| Formula | Case | Functional | Remark | Result |
|---|---|---|---|---|
| clean Si(001)-2×1 | gain peak (mostly the symmetric Ge-H stretch of GeH2 bonded to Ge) in the infrared difference spectrum (after less before, reacting groups only, field normal to the surface, 20 cm-1 line width) of the step Ge2H6(g) → Ge2H5* + H* (at neighbouring atoms of two dimers in one row (bare Si and bare Ge)), 2.4 nm² cell | r2SCAN+rVV10 | the product may have lower forms | ν̃_harm 2139 cm⁻¹ |
| a-SiO2 (4.1 OH/nm²) | band of the rock of CH3 bonded to Si (the higher in wavenumber of 2 such; 2 modes per cell) at the reacting site after the step O-H* + SiMe3(OEt) → O-SiMe2(OEt)* + CH4, supercell cross-section 1.5 nm² | DFT-PBEsol | such values missed their lab check in r2SCAN+rVV10; one small patch, and a learned potential made the glass; the product may have lower forms | intensity-weighted average harmonic wavenumber 822 cm⁻¹ |
| β-Si3N4(0001) (NH2: 6.0 nm⁻², NH: 6.0 nm⁻²) | band of the symmetric N-C stretch of CH3 bonded to N (2 modes per cell) at the reacting site before the step N-Hf(NH2)(NMe2)2* + NH3 → N-Hf(NH2)2(NMe2)* + HNMe2 (earlier: Hf(NMe2)4 binds at N-H and loses NMe2 as HNMe2, then NH3 replaces the grafted group's NMe2 with NH2, releasing HNMe2), supercell cross-section 1.5 nm² | DFT-PBEsol | such values missed their lab check in r2SCAN+rVV10 | intensity-weighted average harmonic wavenumber 975 cm⁻¹ |